DFT (PBEsol) gives substitutional zinc on the gold site (Zn_Au) (site 2 of 4) in trigonal Au4AgCu2Sn5 (#156) (1 of 12 replaced) a substitutional energy of 0.47 eV.
SOGGA11 gives a neutral phosphorus-on-magnesium antisite defect (P_Mg) in cubic MgAgP (#216) (24-atom supercell, referenced to the pure elements) a formation energy E_f of 3.47 eV.
HSE06+D3(BJ) predicts that Pt2SeS3 (P-3m1) has a computed electronic band gap of 0.83 eV.
rVV10 predicts that MgGa2Te4 (R-3m) has an elastic modulus C44 of 10.16 GPa and a Poisson's ratio from the Hill-averaged bulk and shear moduli of 0.301.
DFT-LDA predicts that TaSe2H (R3m) has a formation enthalpy of -0.85 eV per atom.
MACE-MPA-0 (machine-learned potential) gives a neutral vacancy on the oxygen sublattice (V_O) (site 6 of 6) in monoclinic CdSnO2 (#6) (24-atom supercell, referenced to the pure elements) (remark: doubtful: it includes the strain energy of another functional's geometry) a formation energy E_f of 2.64 eV.
PET-OMAD-S (machine-learned potential) gives substitutional rubidium on the cesium site (Rb_Cs) (10-fold site) in triclinic CsPH (#1) (1 of 12 replaced) a substitutional energy of 0.16 eV.
r2SCAN+D3(BJ) gives a 2D form of orthorhombic ScSCl (#59) (layer count 2) (remark: doubtful) a m_e* of 1.28 m0.
hybrid DFT (HSE06) gives cubic ZrRuSb(110) surface (#216) (t_film = 15.5 Å) a computed electronic band gap of 0.00 eV.
hybrid DFT (HSE06) predicts that a neutral vacancy on the scandium sublattice (V_Sc) (site 3 of 3) in monoclinic Sc5AsTe5 (#12) (33-atom supercell, referenced to the pure elements) (remark: doubtful: it includes the strain energy of another functional's geometry) has a formation energy E_f of 1.55 eV.
DFT (r2SCAN) predicts that substitutional iodine on the sulfur site (I_S) (site 2 of 2) in orthorhombic Cd2Zn2S3Se (#38) (1 of 12 replaced) has a lattice parameter a of 4.033 Å, a b-axis length of 8.156 Å, a unit-cell parameter c of 11.69 Å, a mean dopant–neighbour distance over the 4 closest atoms of 2.900 Å and a change in average atomic volume of 4.000 %.
DFT (r2SCAN) gives orthorhombic AgCu(001) surface (#65) (t_film = 9.6 Å) a computed electronic band gap of 0.00 eV.
DFT (PBEsol) predicts that tetragonal Y2NBi (#129) has a formation enthalpy of -1.38 eV per atom.
DFT (PBEsol) predicts that orthorhombic Zr2Pt3Si4(110) surface (#64) (t_film = 7.6 Å) has a mean density of states in a window of roughly ±0.2 eV centred on E_F of 0.399 states/eV per atom.
r2SCAN+SOC gives a neutral interstitial hydrogen atom (H_i) in tetragonal RuRh2Al3 (#123) (24-atom supercell, referenced to the pure elements) a formation energy E_f of 0.54 eV.
DFT (r2SCAN) gives a neutral Al-on-Ir antisite in IrCuAl6 (P4/mmm) (32-atom cell) a mean density of states in a window of roughly ±0.4 eV centred on E_F of 0.350 states/eV per atom.
hybrid DFT (HSE06) predicts that a neutral vacancy on the gallium sublattice (V_Ga) in tetragonal lithium tetraiodogallate (#82) (48-atom host supercell) has a computed energy gap between occupied and unoccupied states of 1.269 eV, a total spin moment per cell of 1 μB and a largest local spin magnetic moment μ_spin of 0.335 μB.
hybrid DFT (HSE06) predicts that hexagonal yttrium fluoroselenide(11-20) surface (#194) (t_film = 3.9 Å) has a surface energy σ of 0.25 J/m².
HSE12s+SOC gives orthorhombic LaRhSi2(001) surface (#63) (t_film = 6.3 Å) an E_vac − E_F of 3.87 eV.
DFT (r2SCAN) gives the (110) surface of Heusler ScPd2Al (Fm-3m) (11.1 Å film) an average nearest-neighbor distance of 2.678 Å, a z_max − z_min of the slab's atomic positions of 9.178 Å and a minimum nearest-neighbour distance of 2.612 Å.
SevenNet-l3i5 (machine-learned potential) predicts that a neutral native carbon interstitial (C_i) in trigonal TaNb2SiC4 (#156) (32-atom supercell, referenced to the pure elements) has a formation energy E_f of 2.05 eV.
hybrid DFT (HSE06) predicts that monoclinic Ca2ScOsO6(010) surface (#14) (t_film = 11.2 Å) (remark: not the ground state) has an ionisation energy of 5.70 eV.
hybrid DFT (HSE06) predicts that a neutral native strontium interstitial (Sr_i) in monoclinic SrAu3Ge (#12) (30-atom supercell, referenced to the pure elements) (remark: doubtful: it includes the strain energy of another functional's geometry) has a formation energy E_f of 0.74 eV.
DFT (r2SCAN) predicts that a film with its surfaces parallel to the (110) planes of MgSc3Pd2 (ca. 12 Å thick, outermost magnesium exchanged for zinc) has a mean density of states in a window of roughly ±0.2 eV centred on E_F of 0.791 states/eV per atom.
AM05 predicts that a neutral vacancy on the indium sublattice (V_In) (site 5 of 8) in rhombohedral ordered InP0.375As0.625 (#160) (48-atom host supercell) has a largest local spin magnetic moment μ_spin of 0.143 μB.
SOGGA predicts that H substituting for O (5-fold site) in YAlO3 (Pnma) (4.17% H) has a total spin moment per cell of 1 μB and a largest local spin magnetic moment μ_spin of 0.225 μB.
SevenNet-l3i5 (machine-learned potential) gives trigonal MgLaNi2As2 (#164) a Voigt–Reuss–Hill shear modulus of 35.55 GPa, a polycrystalline Young's modulus (Hill) of 94.69 GPa, an elastic modulus C11 of 148.3 GPa, an elastic modulus C12 of 70.21 GPa, an elastic modulus C13 of 68.43 GPa and an elastic modulus C33 of 133.9 GPa.
DFT (PBEsol) predicts that a film with its surfaces parallel to the (110) planes of ordered Cd0.5Zn0.5S (~10 Å slab cut parallel to {21-30} of the hexagonal parent structure, with Se occupying the outermost S sites) has an ionisation energy of 5.72 eV.
WC gives a neutral native tellurium interstitial (Te_i) in monoclinic Cd5HgSe4Te2 (#8) (36-atom supercell, referenced to the pure elements) (remark: doubtful: it includes the strain energy of another functional's geometry) a formation energy E_f of 1.43 eV.
DFT (r2SCAN) gives a neutral native copper interstitial (Cu_i) in tetragonal Cu4TlS3 (#123) (32-atom supercell, referenced to the pure elements) a formation energy E_f of 0.61 eV.
DFT (r2SCAN) gives a neutral vacancy on the nitrogen sublattice (V_N) (next to 1 Ga and 3 In) in rhombohedral In4GaAlN6 (#146) (24-atom host supercell) a computed largest energy gap near the Fermi level of 1.238 eV and a computed energy gap between occupied and unoccupied states of 0.000 eV.
N12 gives orthorhombic Ca3TaN3 (#63) (remark: doubtful) a mean high-frequency relative permittivity of 15.54 and a long-wavelength index of refraction (isotropic average) of 3.942.